Cs2KFeF6 double perovskite by spin-polarised G₀W₀@r2SCAN → margin from the conduction edge up to the lowest empty d level by G0W0 from r2SCAN 0.00 eV
CsFeO2 (space group I-42d), start: r²SCAN by spin-polarised G₀W₀@r2SCAN → margin from the conduction edge up to the lowest empty d level by G0W0 from r2SCAN 0.00 eV
ZnMn4O5 (space group I-4), start: r²SCAN by spin-polarised G₀W₀@r2SCAN → margin from the conduction edge up to the lowest empty d level by G0W0 from r2SCAN 2.74 eV
Ba2MnTeO6 (space group Fm-3m) by spin-polarised G₀W₀@r2SCAN → margin from the conduction edge up to the lowest empty d level by G0W0 from r2SCAN 3.13 eV
elpasolite Rb2KFeF6, start: r²SCAN by spin-polarised G₀W₀@r2SCAN → margin from the conduction edge up to the lowest empty d level by G0W0 from r2SCAN 0.00 eV